compound & case & functional & remark & result \\
\hline
AlN & Ga_Al–Ge_Al pair, in the q = -1 charge state & r2SCAN & - & Bader charge of Al (mean over 2 atoms 3.5 Å from the defect's centre) 2.41 e; Bader charge of Al (mean over 4 atoms 4.1 Å from the defect's centre) 2.41 e; Bader charge of N (one atom 4.6 Å from the defect's centre) -2.41 e; Bader charge of Al (one atom 4.6 Å from the defect's centre) 2.41 e; Bader charge of Al (one atom 5.0 Å from the defect's centre) 2.43 e; Bader charge of N (one atom 5.1 Å from the defect's centre) -2.41 e \\
bare non-crystalline Al₂O₃ & surface Al atom (bonded to 3 O, and to Cl of the adsorbate; 0.1 Å below the adsorbate-free surface's top heavy atom) beside reacted SiMe3Cl (split into C3H9Si (on O) and Cl (on Al)), coverage 0.90 × 10¹⁴ cm⁻² & r2SCAN on r2SCAN+rVV10 geometries & one small patch, and a learned potential made the glass; other products may be lower & Bader charge of Al (ground state) 2.46 e; Bader charge of Al (with the core hole, counting its charge) 2.86 e \\
bare Al(111) & surface Al atom (bonded to 6 Al, and to Cl and Ta of the adsorbate; 0.3 Å above the adsorbate-free surface's top heavy atom) beside the adsorbed product of the step TaCl5 → TaCl4* + Cl*, coverage 0.91 per nm² & r2SCAN on r2SCAN+rVV10 geometries & the product may have lower forms & Bader charge of Al (ground state) 0.71 e; Bader charge of Al (with the core hole, counting its charge) -0.52 e \\